DFT results

| Formula | System | Functional | Remark | Mean defect-induced chemical shift of the oxygen 1s binding energy (initial state, 2 atoms, lower-valued of 2 environments at 2.9 Å from the defect centre) [eV] | Defect-induced ΔE<sub>B</sub>(O 1s) (initial state, one atom 2.9 Å from the defect center, higher of 2 distinct values there) [eV] | Defect-induced initial-state ΔE<sub>B</sub>(N 1s) for one atom at a distance of 2.9 Å from the defect center [eV] | Defect-induced initial-state ΔE<sub>B</sub>(O 1s) for one atom at a distance of 3.0 Å from the defect center [eV] | Defect-induced initial-state ΔE<sub>B</sub>(N 1s) for one atom at a distance of 3.0 Å from the defect center [eV] | Defect-induced initial-state ΔE<sub>B</sub>(Al 2p) for one atom at a distance of 3.3 Å from the defect center [eV] |
|---|---|---|---|---|---|---|---|---|---|
| Al<sub>2</sub>O<sub>3</sub> on (0001)-oriented GaN | O vacancy with added H (charge +1; 0.7 Å into the amorphous Al2O3 from the interface at the Ga face (0001) of GaN; nearest its centre are H at 0.0 Å, Ga at 1.6 Å and Al at 2.3 Å) in a stack | PBEsol on HSE06 geometries | atoms' shifts narrowly missed their lab check; one small model of the interface; the glass has partly ordered | 0.42 | 0.47 | 0.30 | 0.57 | 0.24 | 0.30 |